{"compound": "tetragonal Fe3Ni5", "space_group": "P4/mmm", "system": "P = 9 GPa", "method": "LDA", "density of states within about 0.2 eV of the Fermi level [states/eV per atom]": 0.836, "spin polarisation near the Fermi level [%]": -39.55, "largest spin moment on one atom [μB]": 2.453}
{"compound": "monoclinic ordered Sn0.2Ge0.8O", "space_group": "C2/m", "method": "PBEsol", "volume [Å³ per atom]": 14.1}
{"compound": "α-C3Mg2", "method": "mTASK", "onset of strong absorption (10 per μm) [eV]": 3.977, "reflectance at 589 nm [%]": 15.73, "refractive index at 589 nm": 2.315, "extinction coefficient at 589 nm": 0.000, "refractive index at 193 nm": 1.373, "extinction coefficient at 193 nm": 1.799}
{"compound": "tetragonal CaCuFeGe2", "space_group": "I-4m2", "system": "ε_biax = +2.4% in the (001) plane", "method": "PBEsol", "remark": "not the ground state", "lattice constant a [Å]": 4.153, "lattice constant c [Å]": 10.01, "density [g/cm³]": 5.862, "mean distance to the nearest neighbour [Å]": 2.566, "shortest distance from Ca to its first shell of neighbours [Å]": 3.206, "longest distance from Ca to its first shell of neighbours [Å]": 3.252}
{"compound": "AuPTe", "space_group": "Cm", "system": "+2.4% uniaxial strain along [010], other dimensions held", "method": "HSE06", "calculated band gap [eV]": 0.00}
{"compound": "monoclinic CoSe8V4", "space_group": "C2/m", "system": "keeping the Ti4CoSe8 lattice", "method": "HISS", "calculated band gap [eV]": 0.00}
{"compound": "rhombohedral ordered In2Se0.5S0.5", "space_group": "R-3m", "system": "P = 4 GPa", "method": "HSE06", "density of states within about 0.4 eV of the Fermi level [states/eV per atom]": 0.303}
{"compound": "Fe8S4TeSe3", "space_group": "I4mm", "system": "+1.2% uniaxial strain along [100]", "method": "r2SCAN+D3(BJ)", "volume [Å³ per atom]": 17.4}